{"compound": "Si(110) surface with each topmost Si atom bonded to one H atom", "system": "etch step (*Si)(*SiH)2SiH + H2O2(g) → (*Si)(*SiH)2Si(OH) + H2O(g) (H2O2 replacing H), A_cell = 1.25 nm²", "method": "r2SCAN+rVV10", "change in the cell's outward dipole (after the step, with any gaseous product gone, from the surface before the step) [e Å]": -0.06}
{"compound": "amorphous Al2SiO5", "system": "reaction Si-O + HCl → Si-Cl + H-O of one molecule with one Si-O bond, at one 1.6 Å bond picked for a low transition state, with the attacked Si bonded to 4 O, and the leaving O to 1 Si and 1 Al at an angle of 115° to the bond, in the product", "method": "r2SCAN+rVV10", "remark": "a learned potential made the glass; other bonds change too; the molecule falls apart with no barrier; the attacked bond doesn't fully break", "distance from the attacked Si to the leaving O [Å]": 1.74, "distance from the attacked Si to the molecule's Cl [Å]": 2.22, "distance from the molecule's Cl to the transferred H [Å]": 2.34, "distance from the leaving O to the transferred H [Å]": 0.97}
{"compound": "wurtzite Al0.75Sc0.25N with silicon substituted on 6.25% of cation sites and a compensating cation-vacancy concentration of 2.08% of cation sites", "system": "(0001) layer under equibiaxial strain of 0%, one Al32Sc12Si3N48 special quasi-random cell, domain-wall-free polarity inversion through the h-BN-like layered structure", "method": "r2SCAN+rVV10", "remark": "not checked against measurements", "switching barrier [meV per formula unit]": 285.3, "energy of the reversed state relative to the start, with the dopants left in place [meV per formula unit]": -0.8, "spontaneous polarization (half the charge switched along c) [μC/cm²]": 116.6}
{"compound": "cubic C", "space_group": "#227", "system": "Ge dopant on the C lattice site at the Shockley partial with 30° between its line and Burgers vector, Burgers vector 1/6⟨112⟩, line along ⟨110⟩, glide plane (111), core structure: glide set, with its core atoms paired along the line, one defect per 10.1 Å of line", "method": "HSE06 on r2SCAN geometries", "remark": "the same calculation in r2SCAN missed its lab check in Si", "binding energy to the dislocation (positive if they attract, charge 0) [eV]": 2.14}
{"compound": "O-covered Mo(110) (0.50 ML, threefold sites, 2×1)", "system": "C atom (in C6H8Ru; bonded to H, 2 C and Ru; one of 4 alike) of reacted (benzene)(1,3-cyclohexadiene)ruthenium (split into C6H8Ru (on Mo and O) and C6H6 (with no bond to the surface)), coverage 0.89 × 10¹⁴ cm⁻²", "method": "PBEsol ΔSCF on r2SCAN+rVV10 geometries", "remark": "not checked against measurements; other products may be lower", "core-level C 1s binding-energy shift (relative to C bonded to H, 2 C and Ru in gaseous Ru(C6H6)(chd), a mean over 4 such atoms, after adding the adsorbate-free surface's work function) [eV]": -0.08}
{"compound": "amorphous oxide of In and Ga in the atomic ratio 1:2", "system": "O atom (bonded to 3 Ga; 2.74 Å from the defect) at an O vacancy holding one H (charge -1; as H on metal; the missing O was bonded to 1 In and 2 Ga; nearest metals Ga at 1.8 Å, In at 2.1 Å, Ga at 2.4 Å, In at 3.0 Å and Ga at 3.6 Å)", "method": "DFT (r2SCAN)", "remark": "such values missed their lab check; a learned potential made the glass; it may ionize in a larger cell; metals trap two of the electrons, and in HSE06 such forms are almost never as stable as charge +1", "quadrupole coupling C_Q of ¹⁷O [MHz]": 4.68, "field-gradient asymmetry η": 0.42}
{"compound": "In-Ga-Zn oxide (amorphous, 3:2:1 metal atomic ratio)", "system": "O atom (bonded to 2 In and 2 Ga; 3.93 Å from the defect) at an O vacancy holding one H (charge -1; as H on metal; the missing O was bonded to 3 In; nearest metals In at 1.9 Å, In at 2.0 Å, In at 2.4 Å, In at 3.0 Å and Ga at 3.5 Å)", "method": "HSE06 on r2SCAN geometries", "remark": "such values missed their lab check; a learned potential made the glass; metals trap two of the electrons, and in HSE06 such forms are almost never as stable as charge +1", "quadrupole coupling C_Q of ¹⁷O [MHz]": 2.51}
{"compound": "the reactant complex of the gas-phase silylation MoBr4 + SiHCl3 → Mo(SiCl3)Br3 + HBr", "system": "triplet", "method": "ωB97X-D3(BJ)", "H-Br distance (bond that the reaction forms) [Å]": 3.11, "H-Br Mayer bond order (bond that the reaction forms)": 0.00}
{"compound": "Ge-H scission in the germanium cluster model Ge(GeH3)3-H by H2O, assisted by NH3, in water", "system": "3 additional explicit water molecules, 1 M etchant, direct pathway without adduct formation", "method": "LC-ωPBE-D3(BJ)/SMD//B3LYP-D4", "remark": "this method missed its lab check", "Gibbs energy of the reactant complex relative to the separated reactants (25 °C) [kJ/mol]": 22.8, "Gibbs energy of the transition state relative to the separated reactants (Ge-O forms, Ge-H breaks and H transfer, 25 °C) [kJ/mol]": 146.9, "Gibbs energy of the product complex relative to the separated reactants (25 °C) [kJ/mol]": 30.6}
{"compound": "second transition state in the aqueous cleavage of the Si-Br bond of Si(SiH3)3-Br (a cluster model of silicon after a halogen's etch) by water", "system": "4 further explicit waters, in pure water, associative path; at this point: Si-Br breaks and H transfer", "method": "B3LYP-D4/C-PCM", "Si-Br distance (bond to the leaving group) [Å]": 3.018, "magnitude of the imaginary frequency [cm-1]": 599}
{"compound": "α-cristobalite SiO2(101) with 4.9 single silanols per nm²", "system": "reaction O-WF5* + AcOH → O-WF4(OAc)* + HF (co-reactant's ligand exchange; following O-H* + WF6 → O-WF5* + HF; the grafted W is bonded to one O of the surface), 1.63 nm² cell", "method": "r2SCAN+rVV10", "remark": "so low a frequency is only rough", "lower bound on the transition state's imaginary frequency [cm-1]": 122}
{"compound": "CH3CH2I* → CH3CHI* + H* on Rh(111) already carrying 3.0 × 10¹⁴ CH2CHCH2/cm²", "system": "slab cell with a surface area of 1.01 nm²", "method": "rev-vdW-DF2", "remark": "this method missed its lab check on clean surfaces' barriers; the barrier may be too high, as the path starts above the reactants' lowest state", "activation barrier from the adsorbed reactant [eV]": 0.98}
{"compound": "reaction Co(acac)2(g) + (CH3)3CNH2(g) → Co(s) + 2 OCHCHCO(g) + CHCNH2(g) + 3 C2H6(g)", "system": "acac: acetylacetonate", "method": "optB88-vdW//rev-vdW-DF2", "remark": "this method missed its lab check, putting depositions too far uphill", "electronic reaction energy [eV]": 5.30, "reaction free energy with each gas at 1 bar (200 °C) [eV]": 1.60, "reaction free energy with each gas at 1 bar (300 °C) [eV]": 0.91, "reaction free energy with each gas at 1 bar (400 °C) [eV]": 0.23}
{"compound": "oxygen vacancy in low-density amorphous InGaZnO4 (4.75 g/cm³)", "system": "site-averaged", "method": "HISS + transition-state theory with r2SCAN prefactors", "remark": "a learned potential made the glass; not checked against measurements; in r2SCAN it would probably ionise first at most sites; a larger cell would probably lower r2SCAN's barrier at most sites", "log10 of the lowest-barrier hop's rate per second (charge 0, the vacancy moves, at 100 °C)": -10.3, "log10 of the lowest-barrier hop's rate per second (charge 0, the vacancy moves, at 250 °C)": -3.4, "log10 of the lowest-barrier hop's rate per second (charge 0, the vacancy moves, at 400 °C)": 0.4}
{"compound": "CH3CCH2N(CH3)CH3(a) → N(CH3)2(a) + CH3CCH2(a) at the Al-terminated Ni2Al3(10-11) surface", "method": "RPBE//rev-vdW-DF2", "remark": "not checked against measurements", "reaction energy (each species adsorbed separately) [eV]": -0.65}
{"compound": "cubic Nb", "space_group": "#229", "system": "Li diffusion via vacancies, substitutional on the Nb site, paired with V_Nb", "method": "DFT (r2SCAN)", "remark": "not checked against measurements", "migration barrier (in all three dimensions) [eV]": 0.61, "top of the highest hop in which the guest moves (above the lowest guest-vacancy pair) [eV]": 0.30, "solute-vacancy binding energy (positive if they attract) [eV]": 0.21}
{"compound": "unfunctionalized MgO(100)", "system": "ordered monolayer of the alcohol C10H5F17O (R-OH → RO* + H*, R = 1H,1H,2H,2H-perfluorodecyl, H* on a surface anion), surface density 2.84 molecules per nm², 1 in each cell", "method": "optB88-vdW on rev-vdW-DF2 geometries", "remark": "not checked against measurements; protons moved, so the layer isn't quite the equation's product", "reaction energy per molecule (from the uncoated surface and the gas, negative if favourable) [eV]": -1.84}
{"compound": "glassy Ga2O3", "system": "Ga atom (bonded to 4 O; 3.48 Å from the defect) at an O vacancy holding two H (charge +2; as one H on metal and a hydroxyl; the missing O was bonded to 3 Ga; nearest metals Ga at 1.8 Å, Ga at 1.9 Å, Ga at 2.3 Å, Ga at 3.0 Å and Ga at 3.7 Å)", "method": "LAK on r2SCAN geometries", "remark": "such values missed their lab check; a learned potential made the glass", "quadrupole coupling C_Q of ⁷¹Ga [MHz]": -21.4}
{"compound": "BPSG dielectric containing three boron and two phosphorus atoms per 14 silicon atoms (represented by Si28B6P4O75)", "system": "reaction P-O + H2S → P-SH + H-O of one molecule with one P-O bond, at a representative 1.56 Å P–O bond, attacked P coordinated by 4 O, leaving O by 1 P and 1 Si, P–O–Si angle 134°", "method": "r2SCAN+rVV10", "remark": "this method missed its lab check on reaction energies; the glass is a bond-switching model", "reaction energy (from the free gas and the empty glass, negative if favourable) [eV]": 0.68}
{"compound": "3C-SiC", "system": "Be-for-Si substitution (Be(Si)), spin magnetic moments of 2 and 1 μB in charge states 0 and -1, respectively", "method": "DD-r2SCAN", "remark": "the spin is unsure; from an extrapolated curve; such values missed their lab check", "relaxation energy (charge 0, from the geometry of charge -1) [eV]": 0.37, "Huang Rhys factor (charge 0, from the geometry of charge -1)": 6.7}
{"compound": "adsorbed atomic H on Si-terminated NbSi2(10-12) precovered with SiCl at 3.9 × 10¹⁴ cm⁻²", "system": "slab cell with a surface area of 1.53 nm²", "method": "rev-vdW-DF2", "shortest bond from adsorbate H to surface Si [Å]": 1.66, "shortest bond from adsorbate H to surface Nb [Å]": 2.03}
{"compound": "polar orthorhombic (Pca21) ZrO2 with Ga on 6.25% of the cation sites and compensating vacancies on 1.56% of the O sites", "system": "uniform switching with polar-spacer interchange, (111) film, ε_biax = -1%, one quasirandom Zr30Ga2O63 cell", "method": "DFT (LDA)", "remark": "not checked against measurements; the polar phase is strongly distorted", "switching barrier [meV per formula unit]": 22.8, "energy of the reversed state relative to the start, with the dopants left in place [meV per formula unit]": 20.4, "spontaneous polarization (half the charge switched along c) [μC/cm²]": 39.9}
{"compound": "F-43m InSb containing 2.3×10²⁰ cm⁻³ of O_Sb defects (1.56% of Sb sites)", "system": "neutral dopant repeated periodically, cell clamped at the dopant-free r2SCAN+rVV10 lattice, SO coupling ignored", "method": "TASK on r2SCAN geometries", "remark": "not checked against measurements", "shift of the valence band edge on doping (aligned at the host's cores) [eV]": -0.036, "spectral weight kept by the valence band edge [%]": 93, "share of the valence band edge on O [%]": 0.4}
{"compound": "bare a-Al2O3", "system": "C atom (in C2H5Zn; bonded to 3 H and C) of reacted ZnEt2 (split into C2H5Zn (on O) and C2H5 (on Al)), coverage 0.90 × 10¹⁴ cm⁻²", "method": "r2SCAN ΔSCF on r2SCAN+rVV10 geometries", "remark": "its lab check passed, but had no case like this; one small patch, and a learned potential made the glass; other products may be lower", "core-level C 1s binding energy (from the vacuum level of the adsorbate-free surface, calibrated to one measured line) [eV]": 290.13}